Calculated properties

r²SCAN predicts that an arsenic substitutional on sulfur (next to 1 Mg and 3 Mn) in magnesium chromium manganese sulfide (Mg2CrMn3S8) (R-3m) (1 in 16) has a density of states within about 0.4 eV of the Fermi energy of 0.288 states/eV per atom, a spin polarisation of the electronic states near the Fermi level of 99.85 %, a total spin magnetic moment of the cell of 29 μ_B and a maximum atom-resolved spin moment of 4.005 μ_B.

OFR2 gives a neutral gold-on-bismuth antisite in gold bismuth arsenide (AuBiAs) (P2_13) (24-atom cell) a density of states within about 0.4 eV of the Fermi energy of 0.460 states/eV per atom.

r2SCAN+rVV10 gives a thallium substitutional on aluminum (13-fold site) in Mn-Ni-Al compound MnNi2Al3 (P4/mmm) (1 in 12) a density of states within about 0.4 eV of the Fermi energy of 0.440 states/eV per atom, a spin polarisation of the electronic states near the Fermi level of -1.46 %, a total spin magnetic moment of the cell of 12.22 μ_B and a maximum atom-resolved spin moment of 3.303 μ_B.

r²SCAN gives a neutral Zr vacancy (site 2 of 3) in HfZr3Sb2As2 (P3m1) (32-atom cell) a density of states within about 0.4 eV of the Fermi energy of 0.427 states/eV per atom.

HSE06 predicts that a neutral vacant zinc site (site 1 of 2) in Zr-Zn-Sn compound Zr5Zn2Sn (Fmmm) (32-atom cell) has a density of states within about 0.4 eV of the Fermi energy of 0.946 states/eV per atom.

r2SCAN+SOC gives a tin substitutional on gallium (site 3 of 3) in Y-Zn-Ga compound Y4ZnGa3 (Pmm2) (1 in 12) a density of states within about 0.4 eV of the Fermi energy of 0.799 states/eV per atom.

HSE06 predicts that tantalum tungsten arsenide (Ta5WAs6) (Amm2) has a density of states within about 0.4 eV of the Fermi energy of 0.396 states/eV per atom.

r2SCAN+D3(BJ)-ATM predicts that the W-Pd-Sn compound WPd12Sn3 (P4/mmm) has a density of states within about 0.4 eV of the Fermi energy of 0.492 states/eV per atom.

r²SCAN predicts that a neutral Ti vacancy (site 2 of 2) in TiWN2 (P3m1) (32-atom cell) has a density of states within about 0.4 eV of the Fermi energy of 0.469 states/eV per atom.

optB88-vdW predicts that Sc substituting for Nb (6-fold site) in Nb3B2 (P4/mbm) (1 in 18) has a density of states within about 0.4 eV of the Fermi energy of 0.382 states/eV per atom.

PBEsol predicts that the Au-Cu-Sn-Bi compound Au2Cu4Sn3Bi3 (P3m1) has a density of states within about 0.4 eV of the Fermi energy of 0.411 states/eV per atom.

r2SCAN+SOC predicts that a neutral vacant molybdenum site in Ta-W-Mo compound TaW5Mo2 (I4/mmm) (32-atom cell) has a density of states within about 0.4 eV of the Fermi energy of 0.454 states/eV per atom.